Simulation summary

NbPdSi [P6_3/mmc]
functional: DFT-HSE06
elastic constant C33: 278.6 GPa
elastic constant C44: 67.13 GPa
Poisson's ratio (Hill average): 0.346
longitudinal speed of sound in a polycrystal: 6.017 km/s
transverse speed of sound in a polycrystal: 2.920 km/s
elastic Debye temperature: 395.5 K